First-principles data

beta-Si3N4, phosphorus–germanium defect pair (P_Si–Ge_Si), spin state with total moment 1 μB for defect charge 0 and 0 μB for defect charge -1, metastable form of the defect at charge 0
functional: HSE
remark: one charge is never the lowest (negative U); it has rearranged away from the named sites
transition level above valence band (0/-1): 2.91 eV
transition level below conduction band (0/-1): 2.86 eV

reaction Rh(cyclo[CCH2CH2CHCHCH2CH2CH])(acac)* → Rh(acac)* + cyclo[CCH2CH2CHCHCH2CH2CH]* on Rh(100), acac: acetylacetonate
functional: RPBE//rev-vdW-DF2
remark: this method puts whole depositions too far uphill
reaction energy (each species adsorbed separately): 0.43 eV

amorphous SiO2 layer between (001)-oriented TiN electrodes with an additional 1.7 oxygen atoms per square nanometre, added O atom (bonded to 5 Ti at 2.12 to 2.29 Å; in the electrode's outer plane) at O on N's site (in the electrode's outer plane) in a stack
functional: LAK ΔSCF on r2SCAN geometries
remark: atoms' shifts narrowly missed their lab check; one small model of the interface; the shift's zero is unsure by a few tenths of an eV
core-level O 1s binding-energy shift (relative to the mean line 3 to 5.5 Å from the metal in the amorphous SiO2 without the defect): -2.12 eV

In-Zn-O in the amorphous phase (In:Zn at. ratio 2:1), Zn atom (neighbours O at 1.94, 1.95 and 1.99 Å; H at 1.80 Å; nearest metal Zn at 2.92 Å; 1.8 Å from the defect) at an O vacancy holding one H (charge -1; as H on metal; the missing O was bonded to 2 In and 2 Zn; nearest metals Zn at 1.8 Å, In at 1.8 Å, Zn at 2.3 Å, In at 2.3 Å and Zn at 3.3 Å)
functional: HSE06 ΔSCF on r2SCAN geometries
remark: not checked against measurements; a learned potential made the glass; the structure isn't a minimum in HSE06; it may ionize in a larger cell; metals trap two of the electrons, and in HSE06 such forms are almost never as stable as charge +1; without the cell's charged background, about 0.2 eV higher per unit of positive charge
core-level Zn 2p binding-energy shift (relative to its element's mean in the defect-free film): 0.09 eV

CoCl–Cl bond-breaking step CoCl2* → CoCl* + Cl* on Si-terminated CoSi2(111) with 3.6 N(CH3)2 nm⁻² preadsorbed, surface cell area 1.12 nm²
functional: rev-vdW-DF2
remark: this method puts whole depositions too far uphill
reaction energy (each species adsorbed separately): -0.59 eV

one H2O molecule on free-standing monolayer h-BN with a triangular 16-atom hole (ten B and six N) whose 12 rim atoms are replaced by O, at the permeation transition state, relaxed defect with two inequivalent sides, one labeled upper
functional: HSE06-D3(BJ) on r2SCAN+rVV10 geometries
theoretical gap between the filled and empty levels at Γ (in a periodic sheet of 112 atoms): 5.79 eV

LaF3(0001), ligand transfer F* + SiFCl3 → Cl* + SiF2Cl2, which hands Cl to a top La atom (originally bonded to 9 F), 1.33 nm² surface cell
functional: RPBE//r2SCAN+rVV10
remark: not checked against measurements
energy of the most strongly bound state found (relative to the separated reactants): 0.09 eV

Ru(CH2CHCHCH2)(CO)3(ads) → Ru(CH2CHCHCH)(CO)3(ads) + H(ads) on Ru(0001) at a NH precoverage of 7.5 nm⁻², surface cell area 1.59 nm²
functional: r2SCAN+rVV10//rev-vdW-DF2
remark: the same calculation in rev-vdW-DF2 missed its lab check on clean surfaces' barriers; the layer has a lower arrangement that the search missed; it binds differently on the clean surface
energy of the transition state less that on the clean surface, both relative to the gas: 1.56 eV